First-principles data

Task: estimate the PBE result for B27 TiSi (+3% equibiaxial strain in (010), other strain components zero).
Answer: DOS within ~0.2 eV of EF 0.351 states/eV per atom

Task: estimate the PBEsol result for HfMoN₂O₂ [C2/m, monoclinic].
Answer: calculated direct gap Eg,dir 1.037 eV